Calculated properties

MoCl5 adsorbed on a full inhibitor layer of ethanol (bound by EtOH → C2H5O* + ½ H2; 5.7 per nm²), less one molecule per cell, on clean Ru(0001) surface (1.57 nm² of surface per supercell) was studied in transition-state theory on r2SCAN+rVV10 (remark: not checked against measurements; the inhibitors move aside, over an unknown barrier; with estimated vibrations), where its Arrhenius activation energy for molecular desorption (400 °C) equals 4.85 eV, its log10 of the pre-exponential for desorption of the adsorbed molecule without reaction, in s⁻¹, at 400 °C equals 18.6, its log10 of the rate constant for non-dissociative desorption in s⁻¹ at 250 °C equals -28.1, its log10 of the rate constant for non-dissociative desorption in s⁻¹ at 400 °C equals -17.7 and its log10 of the rate constant for non-dissociative desorption in s⁻¹ at 550 °C equals -11.1. Within transition-state theory on optB88-vdW//r2SCAN+rVV10, bis(cyclopentadienyl)dimethylhafnium adsorbed on amorphous SiO2 film surface with an areal OH density of 4.1/nm² (1.45 nm² of surface per supercell) (remark: not checked against measurements; one patch of a glass that a learned potential made; the slab has a lower form) is found to have an Arrhenius activation energy for molecular desorption (250 °C) of 1.32 eV, a log10 of the rate constant for non-dissociative desorption in s⁻¹ at 150 °C of 2.4, a log10 of the rate constant for non-dissociative desorption in s⁻¹ at 250 °C of 5.5, a log10 of the rate constant for non-dissociative desorption in s⁻¹ at 350 °C of 7.5 and a log10 of the rate constant for non-dissociative desorption in s⁻¹ at 450 °C of 8.9. Within transition-state theory on rev-vdW-DF2//r2SCAN+rVV10, HfCl4 adsorbed on a full inhibitor layer of ethanol (bound by EtOH + OH* → C2H5O* + H2O; 5.4 per nm²) on amorphous Al2O3 film surface with an areal OH density of 7.2/nm² (1.11 nm² of surface per supercell) (remark: not checked against measurements; one patch of a glass that a learned potential made; the slab has a lower form; with estimated vibrations) is found to have an Arrhenius activation energy for molecular desorption (250 °C) of 0.59 eV, a log10 of the rate constant for non-dissociative desorption in s⁻¹ at 150 °C of 9.9, a log10 of the rate constant for non-dissociative desorption in s⁻¹ at 250 °C of 11.3 and a log10 of the rate constant for non-dissociative desorption in s⁻¹ at 350 °C of 12.2. Tetrakis(dimethylamido)hafnium adsorbed on a full inhibitor layer of iodoethane (bound by EtI → C2H5* + I*; 1.7 per nm²), less one molecule per cell, on amorphous HfO2 with 6.7 OH per nm² (1.19 nm² cell) was studied in transition-state theory on HSE06-D3(BJ)//r2SCAN+rVV10 (remark: not checked against measurements; one patch of a glass that a learned potential made; with estimated vibrations), where its Arrhenius activation energy for molecular desorption (250 °C) equals 1.65 eV, its log10 of the rate constant for non-dissociative desorption in s⁻¹ at 150 °C equals 3.1, its log10 of the rate constant for non-dissociative desorption in s⁻¹ at 250 °C equals 6.8 and its log10 of the rate constant for non-dissociative desorption in s⁻¹ at 350 °C equals 9.4. HfCl4 adsorbed on a full inhibitor layer of dichlorodimethylsilane (bound by SiMe2Cl2 + H* → SiC2H6Cl* + HCl; 2.6 per nm²) on amorphous Si3N4 surface with 4.3 NH2 nm⁻² and 4.3 NH nm⁻² (1.16 nm² of surface per supercell) was studied in transition-state theory on optB88-vdW//r2SCAN+rVV10 (remark: not checked against measurements; one patch of a glass that a learned potential made; the slab has a lower form; with estimated vibrations), where its Arrhenius activation energy for molecular desorption (250 °C) equals 0.74 eV, its log10 of the rate constant for non-dissociative desorption in s⁻¹ at 150 °C equals 10.7 and its log10 of the rate constant for non-dissociative desorption in s⁻¹ at 250 °C equals 12.4. MoCl5 adsorbed on a full inhibitor layer of trimethoxy(phenyl)silane (bound by SiPh(OMe)3 → SiC9H13O3* + ½ H2; 1.3 per nm²), less one molecule per cell, on clean W(110) surface (1.48 nm² of surface per supercell) was studied in transition-state theory on r2SCAN+rVV10 (remark: not checked against measurements; with estimated vibrations), where its Arrhenius activation energy for molecular desorption (400 °C) equals 6.82 eV, its log10 of the pre-exponential for desorption of the adsorbed molecule without reaction, in s⁻¹, at 400 °C equals 18.7, its log10 of the rate constant for non-dissociative desorption in s⁻¹ at 250 °C equals -47.0, its log10 of the rate constant for non-dissociative desorption in s⁻¹ at 400 °C equals -32.4 and its log10 of the rate constant for non-dissociative desorption in s⁻¹ at 550 °C equals -23.1. Benzotriazole adsorbed on clean Cu(111) surface (0.88 nm² of surface per supercell) was studied in transition-state theory on optB88-vdW//r2SCAN+rVV10 (remark: not checked against measurements), where its Arrhenius activation energy for molecular desorption (250 °C) equals 0.77 eV, its log10 of the rate constant for non-dissociative desorption in s⁻¹ at 150 °C equals 8.2, its log10 of the rate constant for non-dissociative desorption in s⁻¹ at 250 °C equals 10.0, its log10 of the rate constant for non-dissociative desorption in s⁻¹ at 350 °C equals 11.1 and its log10 of the rate constant for non-dissociative desorption in s⁻¹ at 450 °C equals 12.0. Within transition-state theory on HSE06-D3(BJ)//r2SCAN+rVV10, tetrakis(dimethylamido)hafnium adsorbed on hydroxylated wurtzite ZnO(0001), with 5.6 bridging OH per nm² (1.08 nm² cell) (remark: not checked against measurements; includes a rearrangement of the surface; the polar slab has an unscreened field) is found to have an Arrhenius activation energy for molecular desorption (250 °C) of 3.38 eV, a log10 of the rate constant for non-dissociative desorption in s⁻¹ at 150 °C of -16.5, a log10 of the rate constant for non-dissociative desorption in s⁻¹ at 250 °C of -8.7, a log10 of the rate constant for non-dissociative desorption in s⁻¹ at 350 °C of -3.5 and a log10 of the rate constant for non-dissociative desorption in s⁻¹ at 450 °C of 0.2. Within transition-state theory on r2SCAN+rVV10, tetrakis(dimethylamido)hafnium adsorbed on a full inhibitor layer of butanethiol (bound by BuSH + OH* → C4H9S* + H2O; 3.0 per nm²) on hydroxylated m-ZrO2(-111) surface (4.5 bridging OH/nm²) (1.33 nm² of surface per supercell) (remark: not checked against measurements; with estimated vibrations) is found to have an Arrhenius activation energy for molecular desorption (250 °C) of 0.89 eV, a log10 of the pre-exponential for desorption of the adsorbed molecule without reaction, in s⁻¹, at 250 °C of 19.1, a log10 of the rate constant for non-dissociative desorption in s⁻¹ at 150 °C of 8.4, a log10 of the rate constant for non-dissociative desorption in s⁻¹ at 250 °C of 10.5 and a log10 of the rate constant for non-dissociative desorption in s⁻¹ at 350 °C of 11.9. Bis(ethylcyclopentadienyl)ruthenium adsorbed on a full inhibitor layer of (dimethylamino)trimethylsilane (bound by SiMe3(NMe2) → SiC5H14N* + ½ H2; 2.0 per nm²), less one molecule per cell, on bare Mo(110) (1.54 nm² cell) was studied in transition-state theory on optB88-vdW//r2SCAN+rVV10 (remark: not checked against measurements; with estimated vibrations), where its Arrhenius activation energy for molecular desorption (250 °C) equals 2.92 eV, its log10 of the rate constant for non-dissociative desorption in s⁻¹ at 150 °C equals -16.4, its log10 of the rate constant for non-dissociative desorption in s⁻¹ at 250 °C equals -9.7 and its log10 of the rate constant for non-dissociative desorption in s⁻¹ at 350 °C equals -5.2. (dimethylamino)trimethylsilane adsorbed on clean Ir(111) surface (1.02 nm² of surface per supercell) was studied in transition-state theory on rev-vdW-DF2//r2SCAN+rVV10 (remark: this method missed its lab check on desorption), where its Arrhenius activation energy for molecular desorption (250 °C) equals 1.01 eV, its log10 of the rate constant for non-dissociative desorption in s⁻¹ at 150 °C equals 6.7, its log10 of the rate constant for non-dissociative desorption in s⁻¹ at 250 °C equals 9.0, its log10 of the rate constant for non-dissociative desorption in s⁻¹ at 350 °C equals 10.6 and its log10 of the rate constant for non-dissociative desorption in s⁻¹ at 450 °C equals 11.7.